{"compound": "monoclinic HfO₂", "system": "W_Hf-Mg_Hf associate, -1 charge state, S = 1/2, symmetry close to C1", "method": "DD-PBE0 on HSE06 geometries", "net spin on all the Hf atoms [electrons]": 0.03, "net spin on all the Mg atoms [electrons]": 0.00, "net spin on all the O atoms [electrons]": 0.21, "net spin on all the W atoms [electrons]": 0.75}